Calculated properties

crystal, space group, system, functional, mean tensile surface stress (τ_11 + τ_22)/2 [N/m]
Co₂O₅P, "I4₁/amd, #141", "(001) surface, outermost layer a half layer of Co, subsurface 2 O", r²SCAN, -0.3
C12H24MgO2, P-1, "(001) surface, ending in H over H2C", r2SCAN+rVV10, -0.2